First-principles data

Compound; Space group; Case; Method; Remark; Result
CaO3; Aea2; neutral O vacancy, site 4a at 0 0 0.47, O-rich; DFT-r2SCAN; -; formation energy 0.28 eV
(001) sodium manganese pyrophosphate surface; P1̄; outermost layer NaO, subsurface P; r2SCAN+U; -; surface energy 0.52 J/m²
(0001) Rh1 Si3 Y2 surface; P6₃/mmc; outermost layer Rh, subsurface 6 Si; DFT-r2SCAN; -; work function 5.21 eV
TlScF4; C2/c; neutral F vacancy, site 8f at 0.11 0.38 0.93, F-rich; DFT-r2SCAN; -; formation energy 5.82 eV
(0001) S2 Tb1 Tl1 surface; R3̄m; outermost layer a half-occupied layer of Tl, subsurface S, from the bulk band edges; r2SCAN+rVV10; 4f levels left out; ionization potential 4.06 eV
Br1 I1 O1 Pa1; R3m; -; r2SCAN+rVV10; -; formation energy -2.38 eV per atom
Ba4 K1 O1 Sb3; I4/mcm; neutral missing Sb atom (v_Sb), Wyckoff position 8h (0.38, 0.88, 0), in the Sb-rich limit; r2SCAN+rVV10; -; unrelaxed formation energy 2.65 eV
(101̄4) Al1 B2 Ga1 O6 surface; R3̄; outermost layer 2 O, subsurface GaAlB₂O₂; DFT-r2SCAN; -; "filled surface states above valence top 0.60 eV; empty surface states below conduction bottom 0.51 eV; tensile surface stress averaged over directions 2.7 N/m"
cubic yttrium oxide; Ia3̄; Si dopant on an O site (Si_O); DFT-HSE06; -; "transition level above valence band (+4/+3) 3.31 eV; transition level below conduction band (+4/+3) 2.34 eV; transition level above valence band (0/-2) 4.86 eV; transition level below conduction band (0/-2) 0.79 eV"
(100) Ba1 O12 Sr3 Ti4 surface; I4mm; outermost layer Ti₄O₈, subsurface BaSr₃O₄, from the bulk band edges; DFT-HSE06; -; ionization potential 7.20 eV
C9H21P; P-1; H vacancy, site 2i at 0.21 0.45 0.49; r2SCAN+rVV10 with HSE06 band edges; -; "unpaired electrons (charge +1) 0.00; unpaired electrons (charge 0) 1; unpaired electrons (charge -1) 0.00"
mcbirneyite (copper(II) orthovanadate); -; (010) surface, outermost layer a half-occupied layer of Cu, subsurface O, from the bulk band edges; DFT-r2SCAN; -; electron affinity 5.79 eV
La2Si2O7; C2/m; O vacancy, site 2c at 0 0 0.5; r2SCAN with HSE06 band edges; further charges may be stable; "transition level above valence band (+2/0) 4.30 eV; transition level below conduction band (+2/0) 1.92 eV"
ZnVO3; P-1; (01-2) surface, ending in 2 O over ZnV, 2 O and VO2, from the bulk band edges; DFT-r2SCAN; -; ionization potential 5.33 eV
β-gallium oxide; -; C-Ti pair (C_O–Ti_Ga); DFT-HSE06; -; "binding energy (positive if they attract) (Fermi level at mid-gap) -0.84 eV; binding energy (positive if they attract) (Fermi level at the conduction band's bottom) 0.51 eV; binding energy (positive if they attract) (between neutral defects) 0.20 eV"
Al1 Sb1 Te1 Zn1; R3m; Fe dopant on a Zn site (Fe_Zn); r2SCAN+rVV10 with HSE06 band edges; -; "zero phonon line (hole capture at charge -1) 1.16 eV; relaxation energy (hole capture at charge -1) 0.09 eV; emission peak if radiative (hole capture at charge -1) 1.07 eV; emission width at 300 K (hole capture at charge -1) 0.16 eV"
(100) As1 F1 Mg1 Sr1 surface; P4/nmm; outermost layer As1 F1 Mg1 Sr1, subsurface As1 F1 Mg1 Sr1, from the bulk band edges; DFT-r2SCAN; -; electron affinity 2.14 eV
(010) Al1 H4 K1 O14 P4 surface; P1̄; outermost layer a half-occupied layer of KH₂, subsurface O, from the bulk band edges; DFT-HSE06; -; ionization potential 7.45 eV
(110) Ba1 Ni1 O2 surface; Cmcm; outermost layer Ba, subsurface O, from the bulk band edges; DFT-HSE06; -; ionization potential 2.92 eV
C6H8CdI2N4; C2/c; (100) surface, ending in H over C, from the bulk band edges; r2SCAN+rVV10; -; ionization potential 4.87 eV
hexagonal lanthanum oxide; -; Ge-Ge pair (Ge_La–Ge_La); DFT-HSE06; the host may rearrange around Ge_La–Ge_La(+3); net spin moment (charge +3) 1 μB
(001) Ag4 La5 Zn1 surface; P4/mmm; outermost layer La, subsurface Ag, La, Ag, La and Ag; DFT-r2SCAN; -; work function 2.99 eV
m-hafnium oxide; -; W-vacancy pair (W_Hf–v_Hf); DFT-HSE06; W_Hf–v_Hf can rearrange into a lower defect; "metastable transition level above valence band (-1/-2) 1.46 eV; metastable transition level below conduction band (-1/-2) 4.22 eV"
Ba1 F1 Ga1 O4 Sr2; I4/mcm; N dopant on an O site (N_O); r2SCAN with HSE06 band edges; -; "unpaired electrons (charge +3) 2; unpaired electrons (charge +2) 1; unpaired electrons (charge +1) 0.00; unpaired electrons (charge 0) 1; unpaired electrons (charge -1) 0.00"